AlNbO4 (space group F-43m) by SevenNet-0+D3(BJ) (machine-learned potential) => VRH shear modulus G 17.03 GPa, VRH Young's modulus 48.04 GPa, elastic stiffness constant C11 103.6 GPa, elastic stiffness constant C12 82.05 GPa, elastic stiffness constant C44 23.13 GPa, Poisson's ratio from the Hill-averaged bulk and shear moduli 0.410
TiAgAl2 (space group P4/mmm) by r2SCAN meta-GGA => bulk modulus B0 117 GPa
Cu2HgIn2Se3S2 (space group Cm) by PBEsol+D3 => energy relative to the composition-weighted average of Cu2HgIn2S5 and Cu2HgIn2Se5 in their Cm forms -4.711 meV per atom
PdF2-type MgF2 by GGA-PBEsol => bulk modulus B0 112 GPa; vs experimental value: bulk modulus 123 GPa (PdF2 type)
FeBe3 (space group P4/mmm), +1.6% uniaxial strain along [110] by r2SCAN meta-GGA (remark: not the ground state) => magnetic moment 0.00 μB/atom
Hf2GeN (space group P6_3/mmc), -2.4% biaxial strain in the (0001) plane by LAK => average DOS within approximately ±0.2 eV of the Fermi level 0.326 states/eV per atom, strain energy 13.21 meV per atom, mean biaxial stress (tension positive) -5.737 GPa
PdFe8 (space group I4/mmm) by vdW-DF2 => average DOS within approximately ±0.2 eV of the Fermi level 0.837 states/eV per atom, spin polarisation in the vicinity of the Fermi level -27.73 %, maximum local spin moment 2.631 Bohr magnetons
Ag2CuAl (space group Imm2) by GGA-PBEsol => formation energy -0.07 eV/atom
In4Al3As2Sb5 (space group R3m) by r2SCAN meta-GGA => mean atomic volume 30.7 Å³ per atom
Rh2CuGa (space group Fm-3m), on the lattice of Rh2CuSn by r2SCAN meta-GGA => average DOS within approximately ±0.2 eV of the Fermi level 1.020 states/eV per atom, average Fermi velocity 3.492 10⁵ m/s, free-carrier plasma energy averaged over all directions 5.755 eV, mean ρ0 × λ over crystal directions 7.918 10⁻¹⁶ Ω m²
TiTaMnIr (space group F-43m) by MACE-MPA-0 (machine-learned potential) => formation energy -0.55 eV/atom
MgScCuAg3 (space group R3m) by GGA-PBEsol => formation energy -0.15 eV/atom